Simulation summary

Crystal, Symmetry, Method, Density of electronic states g(E) within roughly 0.2 eV on either side of the Fermi level [states/eV per atom]
Rb2AuInI6, Fm-3m, SCAN, 0.218